DFT results

HSE06 run on MgCd2Te3 (magnesium cadmium telluride) (space group Cm, #8), ordered variant in Cm finished: ΔE_f = -0.73 eV atom⁻¹
PBEsol run on TaWCSi (space group R3m, #160) finished: ΔE_f = -0.19 eV atom⁻¹
TM run on Co-Ir compound Co7Ir (space group I4/mmm, #139) (remark: doubtful: it includes the strain energy of another functional's geometry) finished: ΔE_f = 0.08 eV atom⁻¹
PET-MAD-S 1.6 (machine-learned potential) run on Rb2BaZn2S4 (space group P-1), P-1 order with 25% unlike pairs finished: ΔE_f = -1.41 eV atom⁻¹
rev-vdW-DF2 run on TeS2 (space group P-3m1) finished: ΔE_f = -0.05 eV atom⁻¹
PBEsol run on Ir3Si4 (iridium silicide) (space group R-3m, #166) finished: ΔE_f = -0.58 eV atom⁻¹
PBEsol run on Lu-Pt-In compound Lu6PtIn2 (space group P-62m, #189) finished: ΔE_f = -0.52 eV atom⁻¹
r²SCAN run on ordered Ag2Si0.5Ge0.5SeTe2 (space group Cm, #8) finished: ΔE_f = -0.14 eV atom⁻¹
WC run on Mo-Ga compound MoGa (space group I41/amd, #141) (remark: doubtful: it includes the strain energy of another functional's geometry) finished: ΔE_f = 0.12 eV atom⁻¹
PBEsol run on Re-Fe-Pt-Pd compound Re4Fe2PtPd3 (space group P4mm, #99) finished: ΔE_f = 0.28 eV atom⁻¹
HSE06+D3(BJ) run on C6H8Br4Hg2N2 (space group P-1, #2) finished: ΔE_f = -0.27 eV atom⁻¹
MACE-MPA-0 (machine-learned potential) run on IrSi2 (iridium silicide) (space group Fm-3m, #225) finished: ΔE_f = -0.52 eV atom⁻¹
MACE-MPA-0 (machine-learned potential) run on MnNi2Bi3S6 (manganese nickel bismuth sulfide) (space group C2/m, #12) finished: ΔE_f = -0.30 eV atom⁻¹
SCAN run on Co2WSi3 (cobalt tungsten silicide) (space group P-4m2, #115) (remark: doubtful: it includes the strain energy of another functional's geometry) finished: ΔE_f = -0.33 eV atom⁻¹
SCAN run on RaMnTeO6 (space group P312) finished: ΔE_f = -2.09 eV atom⁻¹
optB88-vdW run on Y2In2Ge2N (space group I4/mmm, #139) (remark: doubtful: it includes the strain energy of another functional's geometry) finished: ΔE_f = -0.44 eV atom⁻¹
r²SCAN run on Ni2Se3 (nickel selenide) (space group R-3, #148) (remark: doubtful: it includes the strain energy of another functional's geometry) finished: ΔE_f = -0.30 eV atom⁻¹
LDA run on Pd-Au-Ag-In compound Pd5AuAgIn5 (space group Cm, #8) (remark: doubtful: it includes the strain energy of another functional's geometry) finished: ΔE_f = -0.34 eV atom⁻¹
LDA run on CdNbF6 (cadmium niobium fluoride) (space group Fm-3m, #225) finished: ΔE_f = -2.81 eV atom⁻¹
r²SCAN run on ordered Hf0.5Ti0.5SiC2 (space group P3m1, #156) finished: ΔE_f = -0.25 eV atom⁻¹
r²SCAN+D3(BJ) run on AsSb (space group C2/m) finished: ΔE_f = 0.01 eV atom⁻¹
SevenNet-l3i5 (machine-learned potential) run on ordered CaTe0.8Se0.2 (space group C2/m, #12) finished: ΔE_f = -1.71 eV atom⁻¹
r²SCAN+SOC run on Mg-Sc-Pd-Pt compound Mg2Sc2Pd3Pt9 (space group Fmm2, #42) (remark: doubtful: it includes the strain energy of another functional's geometry) finished: ΔE_f = -0.81 eV atom⁻¹
PET-OMat-S (machine-learned potential) run on U-Co-Ga compound U2Co2Ga (space group P4/mbm, #127) finished: ΔE_f = -0.27 eV atom⁻¹
HSE06 run on InVO4 (indium vanadium oxide) (space group I41/a, #88) finished: ΔE_f = -2.08 eV atom⁻¹
HSE06 run on MnBiO3 (space group Pm-3m) (remark: doubtful: it includes the strain energy of another functional's geometry) finished: ΔE_f = -1.25 eV atom⁻¹
r²SCAN run on K3SbBr6 (space group Fm-3m, #225) finished: ΔE_f = -1.50 eV atom⁻¹
RPA@r²SCAN run on HfTiN2O (space group I4mm, #107) finished: ΔE_f = -2.06 eV atom⁻¹
HSE06 run on AgGa3AsPSe2 (space group P2, #3), ordered variant in P2 finished: ΔE_f = -0.52 eV atom⁻¹
PBEsol run on In7P4As3 (space group R3m), R3m order with 14% unlike pairs finished: ΔE_f = -0.19 eV atom⁻¹
PET-OMat-S (machine-learned potential) run on Cr-Ni-Al compound CrNi2Al3 (space group P4/mmm, #123) (remark: not the ground state) finished: ΔE_f = -0.44 eV atom⁻¹
r²SCAN+rVV10 run on Sn6H18F2N2Pd (space group C2/m, #12) finished: ΔE_f = -0.04 eV atom⁻¹